Computed values

Q: What does DFT-PBEsol give for hexagonal yttrium oxide [P-3m1, trigonal]?
A: The formation energy from the elements is -3.7 eV per atom.
In the lab, Y2O3 (cubic, Ia-3) shows a formation enthalpy of -455.4 kcal/mol (298 K).

Task: estimate the r2SCAN+rVV10 result for rhombohedral GeBiSbTe4 [R3m, rhombohedral] (remark: doubtful: it includes the strain energy of another functional's geometry).
Answer: formation energy from the elements -0.1 eV per atom

Task: estimate the DFT-PBE result for a neutral oxygen vacancy defect (site 5 of 6) in tetragonal Ba2SrTi3O9 [P4mm, tetragonal] (30-atom cell) (remark: doubtful: the moment doesn't fit the electron count, so bands are partly filled on this k-mesh).
Answer: total spin moment m_s of the cell 1.712 Bohr magnetons and largest local magnetic moment (spin contribution) 0.270 Bohr magnetons

Task: estimate the HSE06@PBE result for the (001) surface of monoclinic CdSnO3 (cadmium metastannate) [C2/m, monoclinic] (14.1 Å film).
Answer: electron affinity (EA) 5.9 eV